TaIrCuAl (F-43m)
functional: SCAN
ΔHf: -0.66 eV per atom

Cd3ZnS2Te2 (Pmm2)
functional: rSCAN
remark: doubtful: it includes the strain energy of another functional's geometry
ΔHf: -0.65 eV per atom

In2Al2PSbAs2 (Pm)
functional: hybrid DFT (HSE06)
ΔHf: -0.40 eV per atom

HfZrSnTe6 (P312)
functional: rVV10
ΔHf: -0.53 eV per atom

VCrIr3Ni3 (P-6m2)
functional: MACE-MPA-0 (machine-learned potential)
ΔHf: -0.24 eV per atom

ZnBi2ZrO6 (R3)
functional: r²SCAN+D3(BJ)-ATM
ΔHf: -2.05 eV per atom

V6WGe (Pm-3)
functional: WC
ΔHf: -0.19 eV per atom

HfTiSe2Te2 (P2/m)
functional: r²SCAN-L
remark: doubtful: it includes the strain energy of another functional's geometry
ΔHf: -1.10 eV per atom

Ti3Se (Cmcm)
functional: hybrid DFT (HSE06)
ΔHf: -0.73 eV per atom

TeSeO6 (Pnn2)
functional: DFT (r2SCAN)
ΔHf: -0.58 eV per atom

BiAlO3 (R-3)
functional: r²SCAN+D3(BJ)
ΔHf: -2.29 eV per atom

Ti3Mo3Al2 (Pmm2)
functional: r²SCAN+D3(BJ)+SOC
ΔHf: -0.26 eV per atom

HgCdS2 (Cm)
functional: PET-OMat-S (machine-learned potential)
ΔHf: -0.38 eV per atom

NaKAuAs (Ama2)
functional: SCAN+rVV10
ΔHf: -0.59 eV per atom

Rh3Hg2Sb (P-3m1)
functional: hybrid DFT (HSE06)
ΔHf: -0.23 eV per atom

Sc2GeTe (P6_3/mmc)
functional: r²SCAN+SOC
ΔHf: -1.22 eV per atom